Calculated properties

formula & case & functional & remark & length of the new Zr-N bond in the product [Å] \\
\hline
β-Si₃N₄(0001) functionalized with 6.0 NH₂ and 6.0 NH per square nanometer & reaction N-H* + N-Zr(C5H5)(NMe2)2* → (N)2Zr(C5H5)(NMe2)* + HNMe2 (later ligand exchange; following N-H* + ZrCp(NMe2)3 → N-Zr(C5H5)(NMe2)2* + HNMe2; the grafted Zr is bonded to one NH of the surface), 1.50 nm² supercell & r2SCAN+rVV10 & may be largely strain & 2.15 \\